Computed values

Measurements on Cu2ZnSnSe4 (I-42m) find a thermal conductivity of 3.2 W/(m K) (stannite, 298 K).
Task: estimate the PET-MAD-S 1.6 (machine-learned potential) result for stannite copper zinc tin selenide.
Answer: average κL at 300 K 5.952 W/(m K), phonon thermal conductivity κph in the plane normal to c at 300 K 6.139 W/(m K), c-axis lattice thermal conductivity at 300 K 5.577 W/(m K) and directionally averaged lattice thermal conductivity at 300 K without isotope scattering 6.020 W/(m K)

Task: estimate the HSE result for In4 La1 Y1 (F-43m, cubic).
Answer: ΔHf -0.54 eV atom⁻¹

Q: What does r²SCAN give for As4 Ba1 Mg2 Sr2 (C2/m, monoclinic)?
A: The ΔHf is -1.17 eV atom⁻¹.

Task: estimate the r²SCAN result for Cd1 Co2 N1 Ni1 (P4/mmm, tetragonal).
Answer: wavenumber of the lowest-lying optical phonon at the Brillouin zone centre (negative if imaginary) 146.3 cm-1

Task: estimate the GGA-PBEsol result for Au2 Ba2 In1 (Immm, orthorhombic).
Answer: V/N 29.3 Å3/atom

Task: estimate the MACE-MPA-0 (machine-learned potential) result for Ga2 Se1 Te2 (Imm2, orthorhombic) (+1% isotropic strain within the (001) plane).
Answer: V/N 31.0 Å3/atom

Task: estimate the r²SCAN result for Au4 Mg3 Y1 (P4/mmm, tetragonal).
Answer: ΔHf -0.68 eV atom⁻¹

Task: estimate the HSE result for Co1 Lu1 O1 P1 (P4/nmm, tetragonal).
Answer: total magnetic moment per atom 0.16 μB per atom

Q: What does PET-OMat-S (machine-learned potential) give for Pb4CdTe5 (I4/m)?
A: The stiffness matrix element C44 is 11.26 GPa, the νH is 0.311, the speed of sound (longitudinal, polycrystalline) is 2.861 km/s, the polycrystalline transverse sound velocity is 1.497 km/s and the θD from the mean sound velocity is 153.7 K.

Task: estimate the GGA-PBEsol result for Al2 As2 In1 N1 (Cm, monoclinic).
Answer: wavenumber of the lowest-lying optical phonon at the Brillouin zone centre (negative if imaginary) 60.58 cm-1

Task: estimate the optB88-vdW result for Ba1 S1 Sr1 Te1 (R3m, rhombohedral).
Answer: wavenumber of the lowest-lying optical phonon at the Brillouin zone centre (negative if imaginary) 80.64 cm-1

Q: What does r²SCAN give for tungsten diphosphide (WP2) (Cmc2_1, orthorhombic) (-1% isotropic strain within the (100) plane)?
A: The wavenumber of the lowest-lying optical phonon at the Brillouin zone centre (negative if imaginary) is 166.4 cm-1.